Calculated properties

At the r2SCAN level, Tl2PdClBr3(010) surface in Amm2, #38 (20.2 Å film) shows a specific surface energy of 0.2 J m⁻².
According to SevenNet-l3i5 (machine-learned potential), Tl4NiPtBr8 in I4/mmm has a mean atomic volume of 37 Å³/atom.
According to HSE06, GdZnAsO(100) surface in P4/nmm, #129 (7.9 Å film) has an electron affinity (EA) of 2.5 eV.
At the PET-MAD-S 1.6 (machine-learned potential) level, V8Mo in I4/mmm, #139 shows a Voigt–Reuss–Hill shear modulus of 37.46 GPa, a VRH Young's modulus of 103.2 GPa, a stiffness matrix element C11 of 218.1 GPa, a stiffness matrix element C12 of 101.5 GPa, a stiffness matrix element C13 of 98.95 GPa and a stiffness matrix element C33 of 221.9 GPa.
According to HSE06, TiRhAl5 in P4/mmm, #123 has a DOS within ~0.4 eV of EF of 0.286 states/eV per atom.
According to PBEsol, Sn_Te⁰ (next to 2 Hg, 1 Pb and 3 Sn) in Pb2Sn3HgTe6 in P-1, #2 (36-atom cell, from the pure elements) has a defect formation energy of 0.7 eV.
According to HSE06, v_As⁰ (site 4 of 5) in In4Ga2PAs5 in Pmm2, #25 (24-atom cell, from the pure elements) (remark: doubtful: it includes the strain energy of another functional's geometry) has a defect formation energy of 2.7 eV.
At the DD-r2SCANH level, Br_O (2-fold site) in palmierite-type Ba3Nb2O8 in R-3m, #166 (1 in 16) shows a calculated largest spacing between adjacent energy levels near the Fermi level of 4.539 eV, a net spin magnetic moment per cell of 1 μB and a largest local spin magnetic moment μ_spin of 0.689 μB.
At the PBEsol level, BiSb3Te6 in Imm2, #44 shows an enthalpy of formation of 0.0 eV atom⁻¹.
According to HSE06, Ni2Ge3O8(100) surface in C2/m, #12 (9.4 Å film) has a specific surface energy of 0.5 J m⁻².
According to vdW-DF-C09, CoPdNi5(11-20) surface in R3m, #160 (5.0 Å film) has a total magnetic moment per atom of 0.8 μ_B/atom.
At the PET-OMat-S (machine-learned potential) level, Na2Fe2OSe2 in I4/mmm, #139 (remark: without LO-TO splitting) shows a maximum zone-center phonon frequency (no LO-TO splitting) of 424 1/cm.
At the r2SCAN level, the (110) surface of Ba3Mg2 in P4/mmm (12.1 Å film) shows a DOS within ~0.2 eV of EF of 1.179 states/eV per atom.
At the r2SCAN level, a (010) slab of Ca2VO4 (about 14 Å thick (on the ordered crystal's own axes), with Mg for the outermost Ca) shows a total magnetic moment per atom of 0.1 μ_B/atom.
At the mBEEF level, Zn_Al (14-fold site) in LaCu4Al8 in C2/m, #12 (1 in 16) shows a DOS within ~0.4 eV of EF of 0.259 states/eV per atom.
At the LDA level, the (010) surface of MgGa5 in C2/m (8.0 Å film) shows a WF of 4.2 eV.
At the r2SCAN+rVV10 level, Ir substituting for Ge in Ti4Co7Ge6 in Im-3m (1 in 12) shows a substitution energy of 0.9 eV.
At the LDA level, the (11-20) surface of V4GaGeC2 in P-6m2 (7.3 Å film) shows a DOS within ~0.2 eV of EF of 0.845 states/eV per atom.
According to HSEsol, Ag_i⁰ in Ba5Ag2Sn in Fmmm, #69 (32-atom cell) has a DOS within ~0.4 eV of EF of 0.735 states/eV per atom.
According to r2SCAN, a neutral P-on-Sb antisite (site 1 of 2) in In3P2Sb in P3m1 (48-atom cell) has an average nearest-neighbor outward relaxation at the defect site of -0.182 Å and a largest displacement of a host atom of 0.240 Å.
At the r2SCAN+D3(BJ) level, Te_Cl (site 1 of 3) in Ru2Cl5Br in Amm2, #38 (1 in 20) shows a substitution energy of 1.1 eV.
At the PBEsol level, USiS in P4/nmm, #129 shows a DOS within ~0.4 eV of EF of 1.589 states/eV per atom, a spin polarization P close to the Fermi level of 51.64 % and a largest local spin magnetic moment μ_spin of 1.372 μB.
At the rMS-RPBEl level, Ga substituting for Mg in BaMg2FeH8 in P-3m1 (1 in 6) (remark: doubtful: the moment doesn't fit the electron count, so bands are partly filled on this k-mesh) shows a net spin magnetic moment per cell of 0.502 μB and a largest local spin magnetic moment μ_spin of 0.081 μB.
At the r2SCAN+D3(BJ) level, TiVO4 in C222_1, #20 shows a DOS within ~0.4 eV of EF of 0.207 states/eV per atom, a spin polarization P close to the Fermi level of 99.47 % and a largest local spin magnetic moment μ_spin of 0.878 μB.